DFT results

According to r²SCAN + T-matrix and Boltzmann transport, substitutional vanadium on the Al site in sapphire (alumina) (defect conc. 1E20/cm3, q = -1, 3 unpaired e⁻, directional avg., excl. free-carrier scattering) (remark: this method missed its lab check on dopants that give free carriers; the defect's scattering is probably a little low; leaves out scattering by the defect's spin or reorientation) has a lattice thermal conductivity at 200 K of 62.2 W/(m K), a lattice thermal conductivity at 400 K of 24.6 W/(m K) and a lattice thermal conductivity at 600 K of 16.1 W/(m K).